When K2SnH2S3 (P1, No. 1) is calculated with r2SCAN+rVV10, the ρ is 2.59 g/cm^3 and the cohesive energy of the solid is 3.18 eV per atom. When antiperovskite Y3InC is calculated with r²SCAN, the ρ is 5.49 g/cm^3, the E_compound − E_competing phases is -96 meV atom⁻¹, the cohesive energy of the solid is 5.17 eV per atom and the density of states at the Fermi level is 0.07 per eV per atom. We ran r²SCAN on Y2Rh3Ga (R-3m, No. 166) and found that its ρ is 8.68 g/cm^3, its E_compound − E_competing phases is -17 meV atom⁻¹, its cohesive energy of the solid is 5.47 eV per atom and its density of states at the Fermi level is 0.45 per eV per atom. We ran r2SCAN+rVV10 on α-ThSi2-type lanthanum digermanide (I41/amd, No. 141) and found that its ρ is 6.61 g/cm^3, its E_compound − E_competing phases is 10 meV atom⁻¹, its cohesive energy of the solid is 4.89 eV per atom and its density of states at the Fermi level is 0.39 per eV per atom. Experiment gives it a density of 7.059 g/cm³ (α-ThSi2 type, pycnometric). We ran r²SCAN on Li2NiP2 (I-4m2) and found that its ρ is 3.34 g/cm^3, its cohesive energy of the solid is 3.50 eV per atom and its density of states at the Fermi level is 0.338 per eV per atom. When Na2ThSb2 (P-3m1, No. 164) is calculated with r²SCAN, the ρ is 5.45 g/cm^3, the E_compound − E_competing phases is 6 meV atom⁻¹ and the cohesive energy of the solid is 3.46 eV per atom. We ran rev-vdW-DF2 on Tl2GeAs2S6 (P-3, No. 147) and found that its ρ is 5.14 g/cm^3 and its E_compound − E_competing phases is 28 meV atom⁻¹. When Nb4Mn4GaSb3 (P-43m) is calculated with GGA-PBE, the ρ is 7.74 g/cm^3, the E_compound − E_competing phases is 204 meV atom⁻¹, the cohesive energy of the solid is 4.54 eV per atom and the density of states at the Fermi level is 0.53 per eV per atom. When BaSi7 (C2/m) is calculated with r2SCAN+rVV10, the ρ is 3.49 g/cm^3, the E_compound − E_competing phases is 102 meV atom⁻¹, the cohesive energy of the solid is 4.57 eV per atom and the density of states at the Fermi level is 0.29 per eV per atom. We ran r2SCAN+rVV10 on KSbTe2 (R-3m, No. 166) and found that its ρ is 4.91 g/cm^3, its E_compound − E_competing phases is -15 meV atom⁻¹ and its cohesive energy of the solid is 2.78 eV per atom. When TaOCl3 (Immm, No. 71) is calculated with r2SCAN+rVV10, the ρ is 4.25 g/cm^3, the E_compound − E_competing phases is 10 meV atom⁻¹ and the cohesive energy of the solid is 5.10 eV per atom. We ran r²SCAN on BaIn2P2 (P63/mmc, No. 194) and found that its ρ is 5.06 g/cm^3, its E_compound − E_competing phases is -14 meV atom⁻¹ and its cohesive energy of the solid is 3.49 eV per atom.